Simulation summary

[ωB97M-V//ωB97X-D3(BJ)] gas-phase dissociation FeCpCl(CO)⁻ → FeCp(CO) + Cl⁻ (remark: not checked against measurements; a ground state's spin is unsure): dissociation energy at 0 K = 1.53 eV
[r2SCAN-D4/SMD//B3LYP-D4] Si–O bond cleavage in SiF3-OSiH3 (a cluster model of SiO2) by aqueous F⁻ in the presence of NH4⁺, reactants plus 3 explicit H2O, preformed etchant complex conc. 1 M, associative mechanism (remark: this method missed its lab check): Gibbs energy barrier at 25 °C (largest rise from the reactants or any minimum reached first) = 28.4 kJ/mol, log10 of the Eyring rate per bond in s⁻¹ (25 °C, 1 mol/L of preassociated etchant) = 7.8
[ωB97X-D3(BJ)] activated complex through which MoO2I2 and SiH2Cl2 exchange ligands in the gas phase to form MoH(O)2I and SiHCl2I, on the singlet potential energy surface: magnitude of the imaginary frequency = 116 cm-1, Mo-Si distance (additional bond between the two reactants) = 3.28 Å, Mo-Si Mayer bond order (additional bond between the two reactants) = 0.17, total Hirshfeld charge on the first reactant's atoms = 0.04 e
[RPBE//rev-vdW-DF2] TiF4(ad) + Al(CH3CH(CH2)CH3)3(ad) → TiF3(ad) + Al(CH3CH(CH2)CH3)3F(ad) on Al3Ti(110) (Al-terminated) (remark: the saddle is only one stage's, and another may be higher; DFT didn't follow the whole path): activation barrier from the separately adsorbed reactants = 1.19 eV